DFT results

## rhombohedral AlF$_3$
DFT-r2SCAN results
modulus of rigidity: 71 GPa
E-modulus: 142 GPa

## HgInPSe in Pmn21
DFT-r2SCAN results
modulus of rigidity: 22 GPa
E-modulus: 59 GPa

## Ge in P4$_2$/ncm
r2SCAN+rVV10 results
modulus of rigidity: 48 GPa
E-modulus: 117 GPa
measured: Ge (Fd-3m): shear modulus = 54.5 GPa (isotropic aggregate from single-crystal elastic data), Young's modulus = 131.6 GPa (isotropic aggregate from single-crystal data)

## strontium yttrium zirconium nitride SrY$_2$Zr$_6$N$_9$ in C2/m
DFT-r2SCAN results
modulus of rigidity: 150 GPa
E-modulus: 366 GPa

## GdKSiO$_4$ in Pnma
DFT-r2SCAN results
modulus of rigidity: 46 GPa
E-modulus: 119 GPa

## Li$_3$B$_3$Te$_2$O$_{12}$ in Ia-3d
DFT-r2SCAN results
modulus of rigidity: 97 GPa
E-modulus: 246 GPa

## platinum telluride PtTe$_4$ in P2/m
r2SCAN+rVV10 results
modulus of rigidity: 21 GPa
E-modulus: 54 GPa

## La-Pb compound LaPb$_7$ in P4/mmm
DFT-r2SCAN results
modulus of rigidity: 14 GPa
E-modulus: 39 GPa